r2SCAN+U gives Na2CaNpCl8 (space group P2/m) a net magnetic moment of 0.25 μB/atom. r2SCAN+rVV10 predicts that Rb2PbZnCl6 (space group R-3) has a hole mass (in the ab plane) of 0.80 m_e and a hole mass (along c) of 0.88 m_e. r2SCAN+rVV10 gives CoSbTe3 (space group Pnma) a mean Bader charge (Co) of 0.21 e, a mean Bader charge (Sb) of 0.50 e and a mean Bader charge (Te) of -0.24 e. r2SCAN gives Sc3AlSi2 (space group Immm) an interband ε2 (3 eV) of 14 and an interband ε2 (5 eV) of 11. r2SCAN gives Ba8RhPt2Zn (space group P2/m) a resistivity times mean free path along worst axis of 72.2 ×10⁻¹⁶ Ω m² and a spin polarisation of current of 9 %. r2SCAN+rVV10 predicts that C8H20AuF6N4P (space group C2/m) has an electron mass (along b) of 1.5 m_e and an electron mass (along a) of 1.8 m_e. HSE06 gives AcRhPuO6 (space group P312) a calculated least direct gap of 1.92 eV. r2SCAN gives CaMgZn4 (space group F-43m) a reflectance (450 nm) of 80 %, a reflectance (550 nm) of 75 %, a reflectance (633 nm) of 67 % and a reflectance (650 nm) of 69 %. r2SCAN gives Cu5Au6Ga (space group P2/m) a shear modulus of 25.9 GPa, a Young's modulus of 73.5 GPa, a Poisson ratio of 0.42, a density of 14.7 g/cm³, a hydrostatic bulk modulus of 152 GPa and a universal anisotropy index of 5.3. r2SCAN+U+rVV10 gives Ca2MnO3Cl (space group P4/nmm) a mean electron effective mass of 1.20 m_e. r2SCAN gives Zr6PtSe2 (space group P-62m) a calculated band gap with spin-orbit coupling of 0.00 eV. r2SCAN+U+rVV10 gives KPbVBr6 (space group P-31c) a hole mass (in the ab plane) of 2.9 m_e and a hole mass (along c) of 44 m_e. r2SCAN+U predicts that CrTaNbO6 (space group P4_2nm) has a mean Bader basin volume (Cr) of 7.8 Å³, a mean Bader basin volume (Ta) of 9.2 Å³, a mean Bader basin volume (Nb) of 10.0 Å³ and a mean Bader basin volume (O) of 12.3 Å³. r2SCAN+rVV10 gives Ba2SrThTe7 (space group Imm2) a band centre from the valence band top (filled shells, Te 5s) of -10.33 eV, an electrons per atom (filled shells, Te 5p) of 4.7 and a band centre from the valence band top (filled shells, Te 5p) of -1.92 eV. r2SCAN gives Sc5N4 (space group R-3m) a bulk modulus of 154 GPa. r2SCAN+rVV10 predicts that Y3As2 (space group P-3m1) has an absorption of a small sphere in water (400 to 700 nm) of 18 μm²/μm³ and an absorption of a small sphere in water (700 to 1350 nm) of 8.8 μm²/μm³. r2SCAN predicts that CaPd3As (space group Imma) has a quadrupole coupling size (As) of 33.9 MHz and a highest NQR line (As) of 17.1 MHz. r2SCAN gives MgTa2Pd9 (space group P4/mmm) a unscreened plasma energy of free electrons of 2.15 eV, a least unscreened plasma energy over polarisations of 1.73 eV, a lowest plasmon of 21.22 eV, a sunlight absorbed by an opaque piece of 41 %, a daylight through a 10 nm film of 10 % and a width of hyperbolic range of 0.00 eV. r2SCAN+rVV10 predicts that Ag2AsPSe4 (space group P1) has an electron mass (at 9° from a) of 0.40 m_e, an electron mass (at 19° from [011]) of 0.47 m_e and an electron mass (at 17° from [01−1]) of 1.2 m_e. r2SCAN gives ZrNiGe half-Heusler a formation energy of -0.85 eV/atom. r2SCAN gives Y3GaO6 (space group Cmc2_1) a hole mass (along c) of 0.84 m_e, a hole mass (along b) of 10 m_e and a hole mass (along a) of 16 m_e. r2SCAN gives VMoP (space group Pnma) a volume of 13.2 Å³/atom. r2SCAN+U predicts that SrCuNi2F8 (space group Cmmm) has an electrons per atom (filled shells, Cu 3d) of 9.1, a band centre from the valence band top (filled shells, Cu 3d) of -2.84 eV, an electrons per atom (filled shells, Ni 3d) of 8.1, a band centre from the valence band top (filled shells, Ni 3d) of -1.75 eV, an electrons per atom (filled shells, F 2p) of 5.7 and a band centre from the valence band top (filled shells, F 2p) of -2.86 eV. r2SCAN gives Ir2Zn6Ga (space group C2/m) a resistivity times mean free path along worst axis of 15.3 ×10⁻¹⁶ Ω m².